G-phase Ta6Co16Ge7, (311) surface by DFT (r2SCAN) => E_surf 2.4 J m⁻²